Simulation summary

tin at a Σ3 (110) twist grain boundary in body-centered cubic molybdenum, solute coverage of 1.19 nm⁻² by RPBE (remark: the same calculation in r2SCAN missed its lab check) -> strongest-binding-site segregation energy, relative to the most stable site in bulk Mo (negative if bound) -0.13 eV